CaCuIn2 (Cmcm), at 2 GPa / PBEsol (remark: without LO-TO splitting) / top optical phonon: 199 cm⁻¹
Ag2BeHfSeTe3 (P1) / r2SCAN (remark: without LO-TO splitting) / top optical phonon: 429 cm⁻¹
Al2GaInP4 (P3m1) / PBEsol (remark: without LO-TO splitting) / top optical phonon: 440 cm⁻¹
Ge11Sn5 (P3m1) / PBEsol (remark: without LO-TO splitting) / top optical phonon: 261 cm⁻¹